First-principles data

compound & case & method & remark & result \\
\hline
H-capped Si(100)-(2×1) dimer surface, one H per dimer atom, after I substitution of 3.4 H per square nanometre & reaction H(surface) + HI(g) → I(surface) + H2(g), lateral cell area of 1.18 nm² & HSE06//r2SCAN+rVV10 & r2SCAN+rVV10 missed its lab check on metals & coverage-averaged reaction energy, 0 → this coverage -0.71 eV; mean ΔE_rxn from 1.7 nm⁻² up to this coverage -0.70 eV \\
surface obtained by adsorbing 0.8 HF per nm² on bare a-HfO₂ & reaction HF(g) → HF(surface, split or whole), lateral cell area of 1.20 nm² & r2SCAN+rVV10 & not checked against measurements; one patch of a glass that a learned potential made & coverage-averaged reaction energy, 0 → this coverage -2.87 eV \\
initially bare Al(100), after adsorbing 9.4 O per nm² & reaction O(g) → O(surface), 1.27 nm² cell & RPBE//r2SCAN+rVV10 & r2SCAN+rVV10 missed its lab check; a rebuilt layer, which a real surface needn't reach & coverage-averaged reaction energy, 0 → this coverage -7.13 eV \\
N-covered Cu(100) at a coverage of 15.8 N atoms/nm², starting from the clean surface & reaction 1/2 N2(g) → N(surface), lateral cell area of 1.01 nm² & rev-vdW-DF2//r2SCAN+rVV10 & r2SCAN+rVV10 missed its lab check; a rebuilt layer, which a real surface needn't reach & coverage-averaged reaction energy, 0 → this coverage 0.86 eV; mean ΔE_rxn from 11.8 nm⁻² up to this coverage 0.94 eV \\